With r2SCAN meta-GGA, we obtain for Al2 Zn7 (P3̄1m, no. 162) a wavelength of the reflectance dip of 490 nm and a reflectance at the local minimum of the reflection spectrum of 76 %.